{"formula": "EuSnN2", "sg": "P3m1", "case": "-3% biaxial strain in the (10-10) plane", "xc": "PBE", "volume [Å³/atom]": 17.9}
{"formula": "Na4SnS4", "sg": "P-421c", "xc": "PBEsol+D3(BJ)", "effective mass of electrons [m0]": 0.31}
{"formula": "ordered Sn0.5Si0.5C", "sg": "P-4m2", "case": "ε_biax = +2.4% in the (001) plane", "xc": "PBE", "static dielectric constant ε0": 13.0}
{"formula": "AlB2N3", "sg": "Cm", "case": "+1.2% [010]/[100] shear strain", "xc": "rev-vdW-DF2", "computed band gap Eg [eV]": 2.70}
{"formula": "ZrSnS4", "sg": "P2/m", "xc": "SCAN", "remark": "doubtful: so small a gap may close between the k-points", "computed band gap Eg [eV]": 0.03}
{"formula": "tantalum arsenide", "sg": "F-43m", "xc": "r2SCAN", "volume [Å³/atom]": 23.9}
{"formula": "VNbO4", "sg": "Imm2", "xc": "LAK", "magnetic moment [μB per atom]": 0.33}
{"formula": "L12 ZrIr3", "sg": "Pm-3m", "case": "ε_biax = +1% in the (001) plane", "xc": "PBE", "average DOS within approximately ±0.2 eV of the Fermi level [states/eV per atom]": 0.717, "Fermi-surface average of vF [10⁵ m/s]": 4.966, "energy relative to the unstrained structure [meV atom⁻¹]": 3.787, "half-trace of the in-plane stress tensor (compression negative) [GPa]": 3.827}
{"formula": "Zn2GeS3", "sg": "P3m1", "xc": "HSE06@PBE", "remark": "doubtful: the step to a band edge, which was taken from another method's bands, may not hold here", "computed band gap Eg [eV]": 1.92}
{"formula": "ordered Mo0.5W0.5N", "sg": "P3m1", "xc": "WC", "remark": "doubtful: it includes the strain energy of another functional's geometry", "ΔHf [eV per atom]": -0.41}
{"formula": "MoWO5", "sg": "I4mm", "xc": "LDA", "remark": "doubtful: it includes the strain energy of another functional's geometry", "ΔHf [eV per atom]": -2.16}
{"formula": "zinc-blende GaN", "sg": "F-43m", "xc": "PBE", "effective mass of electrons [m0]": 0.14, "lab value": "electron mass = 0.15 m_e (zincblende, band edge)"}